Computed values

Crystal	Space group	System	Method	Remark	Result	observed
tetragonal thallium gallium sulfide (TlGaS₂)	I4/mcm	at the lattice parameters of TlGaSe₂	HSE06@PBE	-	calculated smallest direct gap 1.492 eV	unstrained TlGaS2 (monoclinic, C2/c): smallest direct gap = 2.62 eV (single crystal, low temperature, exciton peak plus estimated exciton binding energy, exciton absorption)
orthorhombic ordered Hf₀.₂₅Zr₀.₇₅O₂	Pmm2	biaxial ε∥ = +3%, (001) plane	vdW-DF-cx	-	calculated band gap 3.45 eV	-
cubic LaGeAlTiO₆	F-43m	-	MACE-MPA-0 (machine-learned potential)	without LO-TO splitting	top optical phonon 798 cm-1	-
perite (PbBiO₂Cl)	-	biaxial ε∥ = -2%, (100) plane	PBEsol	-	longest distance from Cl to its first shell of neighbours 3.593 Å; strain normal to the (100) plane 0.996 %	-
tetragonal Ba₂RuTaO₆	P4/mmm	-	HSE06	-	net moment 0.11 μB/atom	-
rhombohedral Ga₂B₃As₅	R3m	-	HSE06	-	calculated smallest direct gap 1.175 eV	-
tetragonal CoPdPt₂Ge₂Si₂	I4mm	biaxial ε∥ = +1%, (001) plane	PBEsol	-	lattice constant a 4.824 Å; lattice constant c 9.838 Å; density 10.98 g/cm³; mean distance to the nearest neighbour 2.402 Å; shortest distance from Co to its first shell of neighbours 2.281 Å; longest distance from Co to its first shell of neighbours 2.532 Å	-
tetragonal PbHgTe₂	P4/mmm	-	PBEsol	-	density 9.055 g/cm³; mean distance to the nearest neighbour 3.119 Å; lattice constant a 4.410 Å; lattice constant c 6.251 Å; mean distance from the Pb site to its 6 nearest neighbours 3.121 Å	-
tetragonal Cu₃Co	P4/mmm	-	PBE	-	density of states within about 0.2 eV of the Fermi level 0.884 states/eV per atom; mean Fermi velocity 3.053 10⁵ m/s; spin polarisation near the Fermi level -63.96 %; largest spin moment on one atom 1.570 μB	-
hcp elemental silver	P6₃/mmc	-	revPBE	-	lowest optical phonon at the zone centre (negative if imaginary) 72.11 cm⁻¹	-
hexagonal Ti₄AlN₃	P6₃/mmc	biaxial ε∥ = -1%, (0001) plane	GFN1-xTB (tight binding)	-	lowest optical phonon at the zone centre (negative if imaginary) 56.92 cm⁻¹	-
Pt4GeSn	P-6m2	-	PBEsol	-	volume 16.0 Å³/atom	-
orthorhombic Pt₃Zn₃As₂	Pmm2	-	PBEsol	-	volume 15.3 Å³/atom	-
β-quartz silicon dioxide	-	biaxial ε∥ = +4.5%, (0001) plane	PBEsol	doubtful	hole mass (harmonic mean over directions) 2.616 m_e	-
orthorhombic BaSrRu₂O₆	Amm2	-	revPBE	-	density of states within about 0.2 eV of the Fermi level 0.695 states/eV per atom	-
Mn2CoNiP2	Pmn21	+3% biaxial strain in the (001) plane	PBEsol	-	density of states within about 0.4 eV of the Fermi level 0.588 states/eV per atom; spin polarisation near the Fermi level -43.74 %; largest spin moment on one atom 2.486 μB; energy relative to the unstrained cell 20.15 meV/atom; mean in-plane stress, positive in tension 9.955 GPa	-